First-principles data

vdW-DF3-opt2 run on orthorhombic Hf2TaZr3GaBi2 in Amm2 (remark: doubtful: it includes the strain energy of another functional's geometry) finished: ΔH_mix relative to Hf3Zr3GaBi2 (P-62m) and Ta3Zr3GaBi2 (P-62m) = -4.665 meV/atom
vdW-DF3-opt2 run on orthorhombic HfTa2Zr3GaBi2 in Amm2 (remark: doubtful: it includes the strain energy of another functional's geometry) finished: ΔH_mix relative to Hf3Zr3GaBi2 (P-62m) and Ta3Zr3GaBi2 (P-62m) = -2.800 meV/atom